- tetragonal GeO$_{2}$, missing O atom neighboring N replacing O, charge +2, spin 1/2, about C2v symmetry, nucleus: Ge with 4 O at 1.76 to 1.88 Å and 1 N at 1.86 Å, 1.86 Å from the atom with the most spin, mean of 2 alike: PBEsol on HSE06 geometries (remark: the isotropic part lacks core polarization) isotropic hyperfine coupling A$_{iso}$ of the ⁷³Ge nucleus 20.0 MHz, ⁷³Ge axial hyperfine parameter b (defined by A∥ = a + 2b) 0.36 MHz
- zinc-blende SiGe [F-43m], N on Si's site, an ordered alloy, charge 0, spin 1/2, about Td symmetry, nucleus: Ge with 4 Si at 2.40 to 2.41 Å, 7.05 Å from the atom with the most spin, mean of 12 alike: DD-PBE0 on HSE06 geometries (remark: rough, as it's sensitive to the k-mesh; the isotropic part lacks core polarization) isotropic hyperfine coupling A$_{iso}$ of the ⁷³Ge nucleus -4.83 MHz, ⁷³Ge axial hyperfine parameter b (defined by A∥ = a + 2b) -0.03 MHz
- diamond-cubic Ge [Fd$\bar{3}$m], vacancy, at the measured lattice, charge -1, spin 1/2, about Cs symmetry, nucleus: Ge with 3 Ge at 2.49 Å, with the most spin: DD-PBE0 on HSE06 geometries (remark: probably depends on the cell's size; sensitive to the k-mesh; rough, as it's sensitive to the k-mesh; the isotropic part lacks core polarization) isotropic hyperfine coupling A$_{iso}$ of the ⁷³Ge nucleus -134 MHz, ⁷³Ge axial hyperfine parameter b (defined by A∥ = a + 2b) -9.76 MHz
- wurtzite GaN [P63mc], Ge on N's site, charge +1, spin 1, about C3v symmetry, nucleus: Ge with 4 Ga at 2.26 to 2.35 Å, part of the defect and with the most spin: hybrid DFT (HSE06) (remark: the isotropic part lacks core polarization) isotropic hyperfine coupling A$_{iso}$ of the ⁷³Ge nucleus 14.2 MHz, ⁷³Ge axial hyperfine parameter b (defined by A∥ = a + 2b) 14.2 MHz
- α-quartz O$_{2}$Si [P3$_{2}$21], N replacing O neighboring Ge replacing Si, charge +1, spin 1, about C1 symmetry, nucleus: Ge with 3 O at 1.70 to 1.71 Å and 1 N at 1.90 Å, part of the defect, 1.9 Å from the atom with the most spin: PBEsol on HSE06 geometries (remark: the isotropic part lacks core polarization) isotropic hyperfine coupling A$_{iso}$ of the ⁷³Ge nucleus 9.51 MHz, ⁷³Ge axial hyperfine parameter b (defined by A∥ = a + 2b) 0.35 MHz